Computed values

r2SCAN gives tetragonal Ba4 Pb1 Sb2 in I-42d a volumetric mass density of 5.57 g/cc, an energy above the convex hull of competing phases of 89 meV atom⁻¹, a cohesive energy Ec of 3.36 eV atom⁻¹ and a D(EF) of 0.18 per eV per atom.

HSE06 predicts that Ga2Al4CrV4SiO24 in P1 has a theoretical direct gap Eg^dir of 2.63 eV.

HSE06 predicts that monoclinic C1 O5 Sm2 in C2/c (remark: 4f levels left out) has a theoretical direct gap Eg^dir of 5.81 eV.

r²SCAN+rVV10 predicts that triclinic As6 Ge1 In16 Mn1 Se36 in P1 has a formation energy of -0.49 eV atom⁻¹.

r2SCAN gives trigonal Ca1 Cs2 O8 Rb4 Te1 V2 in P-3m1 a volumetric mass density of 3.38 g/cc, an energy above the convex hull of competing phases of -6 meV atom⁻¹ and a cohesive energy Ec of 4.63 eV atom⁻¹.

r²SCAN0 gives monoclinic Ba31 N1 O31 Tm1 in C2/m a V/N of 20.8 Å³/atom.

r2SCAN gives rhombohedral Cd2 N3 Ti4 in R-3m a crystal elongation from the Wulff construction of 1, a flatness of the crystal's equilibrium form of 1.64, a Wulff area fraction of the main facet family of 40 %, an average surface energy γ_avg of the Wulff particle of 1.18 J/m^2, a formation energy of a 5 nm nanoparticle of -1.237 eV atom⁻¹ and a particle sphericity from the Wulff construction of 0.82.

r2SCAN predicts that monoclinic Au7 Pd3 in C2/m has a formation energy of -0.09 eV atom⁻¹.

r2SCAN gives the (0001) surface plane of hexagonal N10 Y2 Zr7 in P6_3/mmc a surface energy per unit area of 0.56 J/m^2.

HSE06 gives orthorhombic LaInO3 in Pnma a theoretical direct gap Eg^dir of 4.40 eV.

r²SCAN+rVV10 gives the (010) surface plane of orthorhombic Ba3 Cu1 F48 P8 in Amm2 (remark: perhaps lowered by a distortion) a surface energy per unit area of 0.18 J/m^2.

r2SCAN predicts that Th2Cu3Ag in P6/mmm has a formation energy of -0.14 eV atom⁻¹.

r2SCAN predicts that hexagonal C2 Sn2 Ta3 in P6_3/mmc has a formation energy of -0.36 eV atom⁻¹.

r2SCAN predicts that monoclinic Rb1 S4 Zr2 in P2_1/m has a V/N of 27.1 Å³/atom.

HSE06 gives Be2GeSiAs4 in I-4 a theoretical bandgap of 1.24 eV.

HSE06 gives orthorhombic F2 Ga1 H2 N1 in Pnma a theoretical bandgap of 6.59 eV.

r2SCAN predicts that monoclinic As2 Se3 Y4 in C2/m has a volumetric mass density of 5.05 g/cc, an energy above the convex hull of competing phases of 72 meV atom⁻¹ and a cohesive energy Ec of 5.27 eV atom⁻¹.

r²SCAN+rVV10 gives the (20-21) surface of YAl3C3 in P63/mmc (remark: may be polar) a surface energy per unit area of 2.14 J/m^2.

r2SCAN predicts that orthorhombic Al1 Cu1 Zn2 in Pmm2 has a net spin moment of 0.00 μB per atom.

r2SCAN predicts that ZrSi2-type LuGe2 has a bulk modulus B0 of 81 GPa.

r2SCAN predicts that the (101) surface plane of orthorhombic Mn2 P1 in Pnma has a surface energy per unit area of 1.68 J/m^2.

r2SCAN gives rhombohedral Na2 P1 Pt3 in R-3m a net spin moment of 0.00 μB per atom.

HSE06 predicts that YZn3AlTi3O12 in R-3 has a theoretical bandgap of 3.93 eV.

r²SCAN+rVV10 gives Hf12PdZn4Bi2 in Cmmm a volumetric mass density of 12.15 g/cc, a cohesive energy Ec of 5.33 eV atom⁻¹ and a D(EF) of 0.62 per eV per atom.

r2SCAN gives orthorhombic Fe2 Ga5 N7 in Imm2 a V/N of 11.4 Å³/atom.

r²SCAN+rVV10 predicts that orthorhombic Al3 C3 Sc1 in Pnma has a bulk modulus B0 of 178 GPa.

r²SCAN+rVV10 gives Sr5Al5Ge in P-6m2 a net spin moment of 0.00 μB per atom.

r2SCAN predicts that trigonal F18 Ga3 K4 Li3 Tl2 in P-3m1 has a bulk modulus B0 of 51 GPa.

r2SCAN predicts that the (110) surface plane of cubic Ag6 Mg9 Ni1 in Pm-3m (remark: on the Mg5NiAg2 side of (110), next to Ni) has an EFS(H2 dissociation, adjacent fragments, r²SCAN) of -1.19 eV.

r2SCAN gives hexagonal In14 Ni21 Sb2 Sn5 in P6/mmm a V/N of 17.0 Å³/atom.

r2SCAN predicts that orthorhombic Ga2 Hf6 Ir1 in Cmcm has a rigidity modulus of 59 GPa and a Young's modulus of 153 GPa.

r2SCAN gives orthorhombic B1 Fe1 in Cmcm a formation energy of -0.27 eV atom⁻¹. In the lab, B1 Fe1 (Pnma) shows a formation enthalpy of -70 kJ/mol (approximate value).